Computed values

Q: What does r2SCAN ΔSCF on r2SCAN+rVV10 geometries give for a surface N atom (bonded to 2 Si, and to Hf of the adsorbate; level with the adsorbate-free surface's top heavy atom) beside reacted Hf(NMe2)4 (split into C6H17HfN3 (on N and Si), H (on N) and C2H6N (on Si)) on clean β-Si3N4(10-10) surface (0.76 nm⁻² coverage) (remark: its lab check passed, but had no case like this; other products may be lower)?
A: The binding energy E_b of the nitrogen 1s level with respect to the vacuum level of the surface without adsorbates (calibrated to one measured line) is 402.62 eV, the nitrogen 1s core-electron binding energy shift (ΔCEBE) from the same level in the substrate is -0.89 eV, the initial-state contribution to the N 1s core-level shift relative to the substrate peak is -0.60 eV and the ΔBE_final(N 1s) vs. substrate peak is -0.29 eV.